DFT results

## H-terminated Ge(110) (one H per surface Ge atom), etch step (*Ge)(*GeH)2GeH + HF(g) + H2O(g) → (*GeH)2GeHF + *GeH + H2O(g) (HF breaking the Ge-Ge back bond, with H2O as the proton's relay), 1.36 nm² slab model
rev-vdW-DF2//r2SCAN+rVV10 results
remark: r2SCAN+rVV10 missed its lab check on barriers
activation barrier (from the adsorbed state): 1.49 eV
transition-state energy (relative to the separated reactants): 0.83 eV
reverse barrier (from the adsorbed products): 0.71 eV
overall barrier (largest rise from any state to a later one, desorption included): 1.49 eV

## OH-terminated α-cristobalite SiO2(101) with 4.9 OH nm⁻² as single silanols, reaction O-Nb(OEt)4* + H2O → O-Nb(OH)(OEt)3* + EtOH (co-reactant's ligand exchange; following O-H* + Nb(OEt)5 → O-Nb(OEt)4* + EtOH; the grafted Nb is bonded to one O and one OH of the surface), lateral cell size 1.63 nm²
r2SCAN+rVV10 results
remark: this method missed its lab check on barriers
activation barrier (from the adsorbed state): 0.26 eV
transition-state energy (relative to the separated reactants): -0.61 eV
reverse barrier (from the adsorbed products): 0.18 eV

## mono-Cl-terminated Si(100)-(2×1) (one Cl bonded to each dimer atom), etch step (*Si)2(*SiCl)SiCl + Cl(g) → (*Si)2SiCl2 + *SiCl• (Cl• breaking the Si-Si dimer bond; biaxially strained by +2%), A = 1.23 nm² per surface cell
r2SCAN+rVV10 results
remark: this method missed its lab check on barriers; no saddle was found; semilocal DFT tends to lower or remove radicals' barriers; the barrier from the intact adsorbed state is unknown
activation barrier (from the start of the path): 0.00 eV

## β-phase Si3N4(0001) with mixed surface termination, 6.0 NH2 plus 6.0 NH per nm², etch step (*N)2(*NH)Si(NH2) + HI(g) → (*N)2(*NH)SiI + NH3(g) (HI replacing NH2), A = 1.50 nm² per surface cell
ωB97M-V//r2SCAN+rVV10 results
remark: r2SCAN+rVV10 missed its lab check on barriers; a higher saddle may lie on the way; the saddle covers only a later part of the step; the saddle may be that of another motion
activation barrier (from the adsorbed state): 1.90 eV

## clean, dimer-reconstructed Si0.5Ge0.5(100) with buckled dimers in a p(2×2) cell, etch step (*Ge)2(*SiF)GeF → the surface without it + GeF2(g) (GeF2 leaving, with its neighbour's F; once the site has reacted with 1 F2), 1.22 nm² slab model
rev-vdW-DF2//r2SCAN+rVV10 results
remark: r2SCAN+rVV10 missed its lab check on barriers; for the first to leave a perfect terrace; it's only for a move to another site; one random arrangement of the alloy; other bonds change too; the saddle covers only part of the step; the saddle may be that of another motion
activation barrier: 3.12 eV
reverse barrier (from an intermediate): 0.73 eV
overall barrier (largest rise from any state to a later one, desorption included): 3.87 eV